NbRhCu4 [F-43m] / GGA-PBEsol / shear modulus (Hill average) 90.17 GPa / Young's modulus (Hill average) 236.8 GPa / elastic constant C11 348.6 GPa / elastic constant C12 142.1 GPa / elastic constant C44 82.36 GPa / Drude plasma energy (mean over directions) 2.350 eV
monoclinic Mo$_{2}$PtS$_{6}$ [No. 12] / r2SCAN+rVV10 / shear modulus (Hill average) 34.46 GPa / Young's modulus (Hill average) 85.00 GPa / Poisson's ratio (Hill average) 0.233
tetragonal CsRbIn$_{2}$O$_{4}$ [No. 82] / MACE-MPA-0 (machine-learned potential) / shear modulus (Hill average) 13.68 GPa / Young's modulus (Hill average) 36.82 GPa / elastic constant C11 84.05 GPa / elastic constant C12 29.21 GPa / elastic constant C13 33.52 GPa / elastic constant C33 35.59 GPa
cubic RhCoP [No. 216] / MACE-MPA-0 (machine-learned potential) / shear modulus (Hill average) 84.40 GPa / Young's modulus (Hill average) 225.2 GPa / elastic constant C11 420.5 GPa / elastic constant C12 128.6 GPa / elastic constant C44 57.51 GPa / Poisson's ratio (Hill average) 0.334
tetragonal TaRh$_{2}$Ru [No. 123] / PET-OMat-S (machine-learned potential) / shear modulus (Hill average) 133.9 GPa / Young's modulus (Hill average) 342.0 GPa / elastic constant C11 360.7 GPa / elastic constant C12 212.5 GPa / elastic constant C13 192.3 GPa / elastic constant C33 386.1 GPa
ZnHg3SSe2Te [Pmm2] / Stillinger-Weber (force field) / shear modulus (Hill average) 20.51 GPa / Young's modulus (Hill average) 55.09 GPa / highest zone-centre vibration of the computed cell 411.6 cm⁻¹ / energy of mixing from Hg4SSe2Te and Zn4SSe2Te in the Pmm2 structure 5.374 meV/atom / Poisson's ratio (Hill average) 0.343 / longitudinal speed of sound in a polycrystal 3.370 km/s
monoclinic Sc$_{6}$N$_{3}$SO$_{2}$ [No. 12] / MACE-MPA-0 (machine-learned potential) / shear modulus (Hill average) 125.3 GPa / Young's modulus (Hill average) 303.5 GPa / highest zone-centre vibration of the computed cell 516.3 cm⁻¹ / energy of mixing from Sc2NO and Sc2NS in the R-3m structure 64.67 meV/atom / Poisson's ratio (Hill average) 0.211 / longitudinal speed of sound in a polycrystal 8.963 km/s
BaTiN2 [I-42d] / PET-MAD-S 1.6 (machine-learned potential) / shear modulus (Hill average) 27.39 GPa / Young's modulus (Hill average) 75.36 GPa / elastic constant C11 200.1 GPa / elastic constant C12 68.33 GPa / elastic constant C13 82.04 GPa / elastic constant C33 98.92 GPa
tetragonal Ti$_{2}$IrSi$_{2}$ [No. 127] / PET-OMat-S (machine-learned potential) / shear modulus (Hill average) 106.3 GPa / Young's modulus (Hill average) 265.8 GPa / elastic constant C11 354.7 GPa / elastic constant C12 156.1 GPa / elastic constant C13 99.01 GPa / elastic constant C33 231.9 GPa
orthorhombic CaZnO$_{2}$ [No. 62] / rigid-ion Morse (force field) / shear modulus (Hill average) 65.46 GPa / Young's modulus (Hill average) 166.9 GPa / highest zone-centre vibration of the computed cell 723.9 cm⁻¹ / Poisson's ratio (Hill average) 0.275 / longitudinal speed of sound in a polycrystal 6.550 km/s / transverse speed of sound in a polycrystal 3.649 km/s
tetragonal CuScCl$_{4}$ [No. 82] / PET-OMAD-S (machine-learned potential) / shear modulus (Hill average) 4.78 GPa / Young's modulus (Hill average) 10.97 GPa / elastic constant C11 9.58 GPa / elastic constant C12 0.15 GPa / elastic constant C13 4.46 GPa / elastic constant C33 12.42 GPa
tetragonal FeRuCuAl$_{3}$ [No. 139] / PET-OMat-S (machine-learned potential) / shear modulus (Hill average) 85.68 GPa / Young's modulus (Hill average) 217.5 GPa / highest zone-centre vibration of the computed cell 374.9 cm⁻¹ / energy of mixing from Fe2CuAl3 and Ru2CuAl3 in the P4/mmm structure 16.55 meV/atom / Poisson's ratio (Hill average) 0.269 / longitudinal speed of sound in a polycrystal 6.482 km/s
tetragonal BaCaMg [No. 107] / PET-OMAD-S (machine-learned potential) / shear modulus (Hill average) 9.76 GPa / Young's modulus (Hill average) 24.33 GPa / elastic constant C11 24.27 GPa / elastic constant C12 9.19 GPa / elastic constant C13 13.39 GPa / elastic constant C33 23.74 GPa
rhombohedral KTlPb$_{2}$Br$_{6}$ [No. 146] / MACE-MPA-0 (machine-learned potential) / shear modulus (Hill average) 5.33 GPa / Young's modulus (Hill average) 14.56 GPa / elastic constant C11 25.82 GPa / elastic constant C12 16.15 GPa / elastic constant C13 15.11 GPa / elastic constant C33 20.36 GPa
rhombohedral GaAlNP [No. 160] / GGA-PBEsol / shear modulus (Hill average) 51.72 GPa / Young's modulus (Hill average) 134.0 GPa / elastic constant C11 170.7 GPa / elastic constant C12 72.95 GPa / elastic constant C13 62.68 GPa / elastic constant C33 259.1 GPa
orthorhombic La$_{2}$Cu$_{4}$Zn$_{2}$GaSn [No. 21] / PET-MAD-S 1.6 (machine-learned potential) / shear modulus (Hill average) 30.68 GPa / Young's modulus (Hill average) 82.56 GPa / Poisson's ratio (Hill average) 0.345 / longitudinal speed of sound in a polycrystal 4.145 km/s / transverse speed of sound in a polycrystal 2.015 km/s / elastic Debye temperature 253.9 K
tetragonal Ta$_{2}$Ti$_{2}$GeSi [No. 99] / PET-OMat-S (machine-learned potential) / shear modulus (Hill average) 79.73 GPa / Young's modulus (Hill average) 205.8 GPa / elastic constant C11 228.8 GPa / elastic constant C12 157.4 GPa / elastic constant C13 93.63 GPa / elastic constant C33 329.1 GPa
rhombohedral PbSnSSe [No. 166] / GGA-PBEsol / shear modulus (Hill average) 32.18 GPa / Young's modulus (Hill average) 81.29 GPa / elastic constant C11 97.71 GPa / elastic constant C12 29.21 GPa / elastic constant C13 44.48 GPa / elastic constant C33 82.69 GPa
tetragonal ordered Hf$_{0.5}$Ti$_{0.5}$N [No. 141] / SevenNet-0 (machine-learned potential) / shear modulus (Hill average) 110.9 GPa / Young's modulus (Hill average) 295.4 GPa / elastic constant C11 572.5 GPa / elastic constant C12 145.0 GPa / elastic constant C13 149.9 GPa / elastic constant C33 594.8 GPa
tetragonal YV$_{2}$Al$_{4}$ [No. 139] / MACE-MPA-0 (machine-learned potential) / shear modulus (Hill average) 69.08 GPa / Young's modulus (Hill average) 169.5 GPa / elastic constant C11 178.7 GPa / elastic constant C12 87.97 GPa / elastic constant C13 47.67 GPa / elastic constant C33 208.1 GPa
Ag3Pt4Zn [I4/mmm] / PET-OMAD-S (machine-learned potential) / shear modulus (Hill average) 52.79 GPa / Young's modulus (Hill average) 144.4 GPa / elastic constant C11 230.7 GPa / elastic constant C12 170.5 GPa / elastic constant C13 158.2 GPa / elastic constant C33 210.6 GPa
tetragonal RuRh$_{4}$Al$_{5}$ [No. 123] / SevenNet-0 (machine-learned potential) / shear modulus (Hill average) 57.37 GPa / Young's modulus (Hill average) 157.2 GPa / elastic constant C11 261.9 GPa / elastic constant C12 174.6 GPa / elastic constant C13 171.6 GPa / elastic constant C33 263.6 GPa
orthorhombic PdSi$_{2}$P$_{3}$ [No. 44] / MACE-MPA-0 (machine-learned potential) / shear modulus (Hill average) 29.51 GPa / Young's modulus (Hill average) 81.31 GPa / Poisson's ratio (Hill average) 0.378 / longitudinal speed of sound in a polycrystal 6.235 km/s / transverse speed of sound in a polycrystal 2.764 km/s / elastic Debye temperature 352.4 K
tetragonal CuMg$_{2}$GaS$_{4}$ [No. 82] / GGA-PBEsol / shear modulus (Hill average) 24.65 GPa / Young's modulus (Hill average) 66.25 GPa / elastic constant C11 91.40 GPa / elastic constant C12 60.15 GPa / elastic constant C13 61.14 GPa